Simulation summary

According to GGA-PBEsol, calcium zinc oxide (CaZnO₂) in P-4m2 has an electron effective mass of 0.27 electron masses.
At the vdW-DF-cx level, KSnBr₃ (potassium tin tribromide) in R3c shows an electron effective mass of 0.79 electron masses.
According to HSE06 hybrid DFT, AuGaTe2 in P1 (remark: doubtful: it relaxed to a cell whose proportions differ from the given one's by over 8%) has an electron effective mass of 0.53 electron masses.
At the SG4 level, Li2ZnBr3Cl in Cm shows an electron effective mass of 0.38 electron masses.
According to DFT-LDA, Ca₂F₂Se in I4/mmm has an electron effective mass of 0.57 electron masses.
At the GGA-PBEsol level, zinc scandium aluminum oxide (Zn₂ScAl₃O₈) in R-3m shows an electron effective mass of 0.35 electron masses.
According to r2SCAN meta-GGA, Ag₂CuO₆ScY₂ in C2 has an electron effective mass of 0.67 electron masses.
At the HSE06 hybrid DFT level, beryllium magnesium zinc telluride (BeMgZn₂Te₄) in P-42m shows an electron effective mass of 0.17 electron masses.
According to mTASK, Sc2Ge2S7 in C2/m has an electron effective mass of 0.30 electron masses.
According to HSE12+SOC, zinc mercury tin oxide (ZnHgSn₂O₆) in R3 has an electron effective mass of 0.21 electron masses.
According to r2SCAN meta-GGA, lithium cadmium iodide (Li₂CdI₄) in I-42m has an electron effective mass of 0.45 electron masses.
At the GGA-PBEsol level, Al₂As₃B₄PSb₂ in Cm (remark: doubtful) shows an electron effective mass of 0.32 electron masses.
At the DFT-LDA level, calcium copper telluride (CaCu₂Te₂) in P-3m1 (remark: doubtful) shows an electron effective mass of 0.41 electron masses.
At the GGA-PBEsol level, CdO₆SiY₂ in R-3 shows an electron effective mass of 0.46 electron masses.
According to r²SCAN+D3(BJ)-ATM, cadmium zinc telluride (Cd₂Zn₅Te₇) in R3m has an electron effective mass of 0.11 electron masses.
At the DFT-LDA level, Cs₂Pb₂S₂Se₂Sr in C2/m (remark: doubtful) shows an electron effective mass of 0.33 electron masses.